Calculated properties

gaseous NiCl, name: nickel monochloride by ωB97M-V without VV10//ωB97X-D3(BJ) (remark: an electronic state is unsure) => total dipole moment 5.12 D
gaseous C2H3F, name: fluoroethylene by ωB97M-V without VV10//ωB97X-D3(BJ) => total dipole moment 1.41 D, static isotropic electronic polarizability α_iso 4.18 Å^3
gaseous RuH(CO), name: carbonylhydridoruthenium by ωB97M-V without VV10//ωB97X-D3(BJ) => total dipole moment 4.01 D
isolated neutral Cr–Ge atom pair, for the lowest state found, signed by the polarity of the germanium end by scalar-relativistic r²SCAN => dipole moment at R = 0.6 Å -4.93 D, dipole moment at R = 0.7 Å -5.45 D, dipole moment at R = 0.8 Å -5.35 D, dipole moment at R = 0.9 Å -4.58 D, dipole moment at R = 1 Å -3.79 D, dipole moment at R = 1.1 Å -1.10 D
gaseous SeCl(NiPr2) by PBE0-D3(BJ) => permanent dipole moment 3.59 D, E_HOMO -6.45 eV, calculated ΔE_HOMO-LUMO 4.79 eV, vibrational zero-point energy 516.9 kJ/mol, S⦵(298 K) 458 J/(mol K), harmonic frequency of the strongest IR band 3132 1/cm
gaseous AsN, name: arsenic mononitride by ωB97M-V without VV10//ωB97X-D3(BJ) => total dipole moment 3.30 D
gaseous TeOF2, name: difluorooxotellurium by ωB97M-V without VV10//ωB97X-D3(BJ) => total dipole moment 4.06 D
gaseous [ZnMe(SMe)]2 by PBE0-D3(BJ) => permanent dipole moment 1.22 D, E_HOMO -6.84 eV, calculated ΔE_HOMO-LUMO 5.83 eV, vibrational zero-point energy 392.6 kJ/mol, S⦵(298 K) 542 J/(mol K), harmonic frequency of the strongest IR band 703 1/cm
gaseous Mo(dmae)2, name: bis(2-dimethylaminoethoxo)molybdenum by ωB97M-V without VV10//ωB97X-D3(BJ) (remark: a ground state's spin is unsure) => total dipole moment 0.34 D
gaseous Y(SiMe3)3 by PBE0-D3(BJ) => permanent dipole moment 4.79 D, E_HOMO -5.42 eV, calculated ΔE_HOMO-LUMO 3.40 eV, vibrational zero-point energy 869.1 kJ/mol, S⦵(298 K) 733 J/(mol K), harmonic frequency of the strongest IR band 846 1/cm
gaseous GeF, name: fluorogermylidyne radical by ωB97M-V without VV10//ωB97X-D3(BJ) => total dipole moment 1.98 D
gaseous MoMe3, name: trimethylmolybdenum by ωB97M-V without VV10//ωB97X-D3(BJ) => total dipole moment 0.89 D
gaseous [TiBr4]2 by PBE0-D3(BJ) => permanent dipole moment 0.00 D, E_HOMO -8.63 eV, calculated ΔE_HOMO-LUMO 4.98 eV, vibrational zero-point energy 22.8 kJ/mol, S⦵(298 K) 620 J/(mol K), harmonic frequency of the strongest IR band 401 1/cm
gaseous InH(OH)2, name: hydridodihydroxoindium by ωB97M-V without VV10//ωB97X-D3(BJ) => total dipole moment 2.38 D
gaseous FeCl2(CO), name: carbonyldichloroiron by ωB97M-V without VV10//ωB97X-D3(BJ) => total dipole moment 3.09 D
gaseous Zr(SMe)4, name: tetrakis(methanethiolato)zirconium by ωB97M-V without VV10//ωB97X-D3(BJ) => total dipole moment 0.04 D